{"formula": "CaCu5-type lanthanum pentanickel", "case": "-0.5% equibiaxial strain in (0001)", "xc": "DFT (PBEsol)", "total magnetic moment per atom [μB per atom]": 0.21}
{"formula": "Si4Ge3Sn", "sg": "Pm", "case": "+2% biaxial strain in the (001) plane", "xc": "PET-OMat-S (machine-learned potential)", "total energy per atom referenced to zero strain [meV atom⁻¹]": 8.412, "average in-plane stress (σxx + σyy)/2 (tensile > 0) [GPa]": 2.806}
{"formula": "GeSi3O8", "sg": "No. 71", "case": "+1.5% biaxial strain in (001), no Poisson relaxation", "xc": "DFT (PBEsol)", "average nearest-neighbour interatomic distance [angstrom]": 1.799, "min. Ge–1NN distance [angstrom]": 1.883, "largest Ge–ligand distance in the first coordination shell [angstrom]": 1.887}
{"formula": "ZnCdTe2", "sg": "No. 160", "case": "[1-100]–[11-20] shear strain: +3.38%", "xc": "SevenNet-l3i5 (machine-learned potential)", "total energy per atom referenced to zero strain [meV atom⁻¹]": 2.009, "shear stress τ [GPa]": 0.579}